Computed values

ZrNb5Mo6 (Immm, #71) by DFT (r2SCAN) => electronic density of states at the Fermi level N(EF) 0.67 per eV per atom
HoAuAl (Pnma) by DFT (r2SCAN) => ε2^inter(0.5 eV) 51, ε2^inter(0.75 eV) 36, ε2^inter(1 eV) 35, ε2^inter(1.25 eV) 30, ε2^inter(1.5 eV) 22, ε2^inter(2 eV) 17
BaAuSb (P-6m2, #187) by r2SCAN+rVV10 => unscreened Drude plasma frequency ħω_p 1.43 eV, minimum Drude plasma frequency over polarization directions 0.74 eV, lowest bulk plasmon energy 10.70 eV, solar absorptance of an opaque sample 59 %, daylight transmittance of a 10 nm film 26 %, spectral width of the hyperbolic regime 0.00 eV
CsCuH2F8 (C2/m, #12) by r2SCAN shifted to the HSE06 gap => refractive index for 589 nm light polarised parallel to the b-axis 1.83, refractive index (589 nm, 9° from c) 1.84, refractive index n for 589 nm light polarised nearly normal to the b–c plane 1.90
Cr(BF4)F (C2/c) by hybrid DFT (HSE06) => calculated minimum direct band gap 4.15 eV
Y2Au6Si3 (P-62m, #189) by DFT (r2SCAN) => ρλ figure of merit along the worst transport axis 33.3 ×10⁻¹⁶ Ω m²
C13H11ClCuN3 (Cmc2_1, #36) by r2SCAN+rVV10 => H 1s orbital occupancy per atom 0.6, mean energy of the filled hydrogen 1s states measured from the valence band edge -7.11 eV, Cl 3p orbital occupancy per atom 5.6, mean energy of the filled chlorine 3p states measured from the valence band edge -3.53 eV
Ca3Au4Sn (R-3m, #166) by DFT (r2SCAN) => ρλ figure of merit along the worst transport axis 21.3 ×10⁻¹⁶ Ω m²
Na2YAcS4 (P2/m, #10) by r2SCAN+rVV10 => electron effective mass for density of states calculations 0.71 m₀, effective conduction band density of states (300 K) 1.5e+19 cm^-3, ΔE to next CB 0.16 eV, hole effective mass mh* 1.7 m₀, mh* (DOS) 5.2 m₀, hole effective density of states (Nv) at 300 K 3e+20 cm^-3
CsNiCoCl6 (P312, #149) by hybrid DFT (HSE06) => maximum magnitude of the atomic-sphere moment μ(Ni) 1.69 μ_B
Mg2Pd6B (P4/mmm, #123) by DFT (r2SCAN) => electronic density of states at the Fermi level N(EF) 0.30 per eV per atom
Ti6AlGe (P-6m2, #187) by DFT (r2SCAN) => ε2^inter(3 eV) 14, ε2^inter(5 eV) 8.0
TiVRuAl (F-43m) by DFT (r2SCAN) => magnetic moment at the Ti site 0.29 μ_B, magnetic moment at the V site 2.01 μ_B, magnetic moment at the Ru site -0.16 μ_B
Zr4GeTe5 (C2/m, #12) by r2SCAN+rVV10 => ⟨V_Bader⟩(Zr) 15.2 Å^3, ⟨V_Bader⟩(Ge) 27.1 Å^3, ⟨V_Bader⟩(Te) 37.1 Å^3
Rb2LiInF6 (Fm-3m, #225) by DFT (r2SCAN) => heat of formation -3.03 eV/atom
LiNiO2 (C2/m, #12) by r2SCAN+U => elastic modulus c46 -6.0 GPa
K4Au2IBr (P2/m) by r2SCAN+rVV10 shifted to the HSE06 gap => index of refraction at 589 nm for light polarized perpendicular to the ab-plane 2.02, refractive index for 589 nm light polarised parallel to the b-axis 2.08, na(589 nm) 2.08
FeRh5Ga4 (P4/mmm, #123) by DFT (r2SCAN) => d(log moment)/d(log volume) 0.42, bulk modulus −V(∂P/∂V) 212 GPa
Mo3Ir5 (Amm2, #38) by DFT (r2SCAN) => heat of formation -0.35 eV/atom
Si2Te (Cmcm, #63) by r2SCAN+rVV10 => ρλ figure of merit along the worst transport axis 361 ×10⁻¹⁶ Ω m²
Y3CuIn5 (P-62m) by DFT (r2SCAN) => ωp 3.18 eV, √⟨v_F²⟩ 4.77 ×10⁵ m/s, electrical resistivity times electron MFP 24.7 ×10⁻¹⁶ Ω m², lowest plasma frequency ωp 2.50 eV, maximum plasma frequency 3.47 eV, ρλ along the most favorable axis 21.9 ×10⁻¹⁶ Ω m²
LaZn2Ga2 (I4/mmm, #139) by DFT (r2SCAN) => ε2^inter(0.5 eV) 37, ε2^inter(0.75 eV) 32, ε2^inter(1 eV) 27, ε2^inter(1.25 eV) 25, ε2^inter(1.5 eV) 23, ε2^inter(2 eV) 25
ZnFe5O8 (I-4m2) by r2SCAN+U => bulk elastic modulus 181 GPa
Cr4Mn (I4/m) by DFT (r2SCAN) => magnetization M 0.00 Bohr magnetons per atom